Compound; Symmetry; Case; Theory; Remark; Result
baddeleyite-type HfO2; -; B interstitial defect (B_i), total spin moment of 1 μB in the -2 charge state and 0 μB in the -3 charge state, with a metastable structure in the -3 charge state; hybrid DFT (HSE06); "one charge is never the lowest (negative U); the host also self-traps holes; such values missed their lab check"; luminescence band width at 0 K for capture of a hole by the defect with charge -3 0.49 eV
beta-Si3N4; P6_3/m; Rh-for-Si substitution (RhSi), net magnetization 1 μB (q = -4), 0 μB (q = -5); DD-r2SCAN; "an unsure charge correction; such values missed their lab check"; luminescence band width at 0 K for capture of a hole by the defect with charge -5 0.53 eV